Computed values

r²SCAN+rVV10 predicts that Y6Ir2AuTe3 in C2/m has a mean interband ε2 from 800 to 2500 nm of 18.